DFT results

Ag2ZnSiO4 in Pc by HSE06 hybrid DFT => theoretical minimum direct band gap 2.300 eV
SrSc$_{2}$O$_{4}$ (strontium scandate) in Ama2, No. 40, -0.5% biaxial strain parallel to (010) by DFT-LDA => theoretical minimum direct band gap 3.564 eV
ordered Si$_{0.5}$Ge$_{0.25}$Sn$_{0.25}$ in Fmm2, No. 42 by HSE06 hybrid DFT => theoretical minimum direct band gap 0.747 eV
O6 Sc1 Y3 in R$\bar{3}$, No. 148, -1% axial strain in the [11$\bar{2}$0] direction by r2SCAN meta-GGA => theoretical minimum direct band gap 5.177 eV